Computed values

Compound & Space group & Case & Theory & Result & expt. \\
\hline
cubic mercury polonide (HgPo) & Fm$\bar{3}$m, No. 225 & - & r2SCAN+rVV10 & E$_{form}$ 0.01 eV atom⁻¹ & - \\
tetragonal TiNb$_{4}$AlSn$_{2}$ & I4/mcm, No. 140 & - & PBEsol & volume 17.8 Å³/atom & - \\
double perovskite barium yttrium tantalate & Fm$\bar{3}$m, No. 225 & (311)-oriented surface & r2SCAN & surface energy σ 1.38 J m⁻² & - \\
Be & P63/mmc & (10-11) surface & r2SCAN & surface energy σ 1.95 J m⁻² & Be (hcp, P63/mmc): mean surface energy = 1 J/m² \\